r²SCAN predicts that a free-standing 0.56 nm diameter [110] nanowire of PtAl2 in Fm-3m (6 atoms per repeat, as Al4Pt2) (remark: partly reconstructed from the ideal cut) has an average bond length change upon relaxation from the ideal cut of -3.3 % and a maximum wire width measured from nucleus to nucleus of 5.0 Å.